## B27 TiSi (100), 6.5 Å thick film
DFT (PBE) results
work function Φ: 3.0 eV

## HfSeTe, P substituting for Se in a sheet, under +2.4% of biaxial strain in its plane, 25% P
DFT (PBE) results
work function Φ: 5.6 eV

## TaMo₃Se₅S₃, 2D form
DFT (PBE) results
remark: doubtful
work function Φ: 5.5 eV

## MgAl₂H₈, cadmium substituting for aluminum in a sheet, 1 in every 8 substituted
DFT (PBE) results
remark: doubtful: a missing or small moment may come from starting with too little spin, or none
work function Φ: 6.8 eV

## ordered Zr₀.₅Ti₀.₅N (112̄0) (P6̄m2, no. 187), 7.7 Å thick film
DFT (PBE) results
work function Φ: 3.6 eV

## ordered PtGe₀.₅Si₀.₅ (001) (P2₁, no. 4), 10.9 Å thick film
r2SCAN+D3(BJ)-ATM+SOC results
work function Φ: 4.7 eV

## NbSnS₄ (P2/m, no. 10), 2D form, 2L
DFT (PBE) results
work function Φ: 5.8 eV

## TiTaSi₄ (110) (F222, no. 22), 8.3 Å thick film
DFT-LDA results
work function Φ: 4.2 eV

## FeNi (112̄0) (P6̄m2, no. 187), 8.8 Å thick film
vdW-DF-C09 results
work function Φ: 4.1 eV

## Ni₂Ge (001) (Pnma, no. 62), 7.3 Å thick film
DFT (PBE) results
work function Φ: 4.6 eV

## tetragonal MoSi₂ (110), 11.3 Å thick film
DFT (PBEsol) results
work function Φ: 4.2 eV
lab value: MoSi2 (I4/mmm): work function = 4.73 eV

## RuIr (P-6m2), (11-20) surface, 9.5 Å film
DFT-LDA results
work function Φ: 5.1 eV

## GeYSbTe₄, neutral antimony vacancy in a sheet, 28-site supercell
rVV10 results
remark: doubtful
work function Φ: 5.3 eV

## trigonal BaSi2 (P-3m1), (11-20) surface, 6.1 Å film
DFT (r2SCAN) results
work function Φ: 3.3 eV

## Ta2W2Mo3 (C2/m), (110) surface, 13.1 Å film
DFT (r2SCAN) results
work function Φ: 4.5 eV

## NiAs-type CrSb (101̄0), 7.0 Å thick film
DFT (r2SCAN) results
work function Φ: 5.1 eV

## RuPdGe₂ (010) (Pmn2₁, no. 31), 5.8 Å thick film
PW91 results
work function Φ: 4.8 eV

## Heusler TiRu₂Al (110), 8.5 Å thick film
DFT-LDA results
work function Φ: 4.9 eV

## ordered Ta₀.₅Nb₀.₅C (112̄0) (P6̄m2, no. 187), 4.5 Å thick film
DFT (PBE) results
work function Φ: 4.0 eV

## PtPdGeSi (100) (Pmn2₁, no. 31), 8.9 Å thick film
PW91 results
work function Φ: 4.8 eV

## TiCrC₂ (112̄0) (R3̄m, no. 166), 7.3 Å thick film
DFT (PBEsol) results
remark: doubtful
work function Φ: 4.4 eV

## CuC₂N₂S₂, iron substituting for copper in a sheet, 1 in every 5 substituted
DFT-LDA results
remark: not the ground state
work function Φ: 5.7 eV

## Li (001) (Fm3̄m, no. 225), 4.3 Å thick film
DFT (PBE) results
work function Φ: 3.3 eV
lab value: Li (Im-3m): work function = 2.93 eV (polycrystal, field emission)

## CoWP (001) (Pnma, no. 62), 6.7 Å thick film
DFT (r2SCAN) results
work function Φ: 4.3 eV

## MoGeSi (010) (Cmmm, no. 65), 12.1 Å thick film
DFT (PBE) results
work function Φ: 4.4 eV

## Hf₂TiC₃ (001) (Immm, no. 71), 9.6 Å thick film
DFT (PBE) results
work function Φ: 3.2 eV

## ZrTaC2 (R-3m), (10-10) surface, 3.7 Å film
DFT (PBEsol) results
work function Φ: 3.2 eV

## hcp Al (P63/mmc), (10-10) surface, 9.8 Å film
DFT (PBE) results
work function Φ: 4.1 eV
lab value: Al (Fm-3m): work function = 4.26 eV

## TiTaNbC₃ (010) (Imm2, no. 44), 6.6 Å thick film
DFT (PBEsol) results
work function Φ: 3.6 eV

## FeCo₂Pt (110) (Pmmm, no. 47), 4.2 Å thick film
DFT (PBEsol) results
work function Φ: 5.2 eV

## Ti₄O₅ (100) (I4/m, no. 87), 9.9 Å thick film
DFT (PBE) results
work function Φ: 2.5 eV

## ordered W₀.₅Mo₀.₅Si₂ (100) (C2/m, no. 12), 7.9 Å thick film
DFT (PBEsol) results
work function Φ: 4.5 eV